DFT results

At the r2SCAN level, AgAu$_6$Zn$_6$ in #191 shows a lightness in the CIE L*a*b* color space of 89, a colour parameter a* of 1, a CIE 1976 b* coordinate of 5 and a chroma (C*$_{ab}$) of 5.